[optB88-vdW+U] NbV3O8 [No. 65]: theoretical band-gap energy = 0.0 eV